Simulation summary

initially bare cubic TaN(100), then modified (N replaced by O: 1.3 per nm²), recoil ejection of O from the surface, kick along the outward normal to the O atom, which has 1 O-Ta bond to the surface and is outermost, 0.77 nm² cell at 0 K, one trajectory after a recoil of 9.049 eV / r2SCAN molecular dynamics / sphere-integrated magnetic moment on the O after 5.51 fs 0.00 μ_B / sphere-integrated magnetic moment on the O after 12.94 fs 0.91 μ_B / sphere-integrated magnetic moment on the O after 23.48 fs 1.15 μ_B / sphere-integrated magnetic moment on the O after 35.14 fs 1.26 μ_B / sphere-integrated magnetic moment on the O after 51.83 fs 1.30 μ_B